Zr<sub>3</sub>HfSTe<sub>7</sub> (P3m1, #156), 3 GPa | MGGAC | computed band-gap energy: 0.00 eV
Sn<sub>2</sub>TiS<sub>3</sub>Se<sub>3</sub> (R3, #146), uniaxially strained by +1% along [11-20] | vdW-DF2 (remark: doubtful: the gap is so narrow that the bands may be crossed or inverted) | computed band-gap energy: 0.02 eV
TiZrSe<sub>6</sub> (P-1, #2), lattice parameters set to ZrTiTe<sub>6</sub> values | HISS | computed band-gap energy: 1.91 eV
4Hb-tantalum(IV) selenide (P6<sub>3</sub>/mmc, #194), uniaxially strained by -0.8% along [11-20] | MS0 | computed band-gap energy: 0.00 eV [experimental value: unstrained TaSe2 (phase not stated): band gap 0 eV (a metal, no gap)]
Hf2Se5S (Pm) | r²SCAN+rVV10 | computed band-gap energy: 0.52 eV
Lu3ZrRu4 (C2/m) | HSEsol | computed band-gap energy: 0.00 eV
C<sub>4</sub>H<sub>12</sub>Br<sub>6</sub>O<sub>4</sub>Ta<sub>2</sub> (P-1, #2) | optB86b-vdW | computed band-gap energy: 2.52 eV
MoSn3S4Se4 (Pm) | HSE06 | computed band-gap energy: 0.00 eV